Within r²SCAN+SOC, BaMgAg2 [R-3m] is found to have an E_f of -0.24 eV per atom.
RbAgZnSe2 [Cmme, #67] was studied in rSCAN (remark: doubtful: it includes the strain energy of another functional's geometry), where its E_f equals -0.82 eV per atom.